Simulation summary

dangling bond on a Ga atom back-bonded to two Sb and one O, near the interface between Al$_{2}$O$_{3}$ and GaSb(001) terminated by Ga, distance into GaSb from interface 1: 0.0 Å (upper cation-terminated (001) face of GaSb, Al$_{2}$O$_{3}$ overlayer) / hybrid DFT (HSE06) (remark: one site in one model; this method failed its lab check on Si and SiC) / thermodynamic charge transition level ε(+1/-1) referenced to the GaSb valence band maximum: 0.37 eV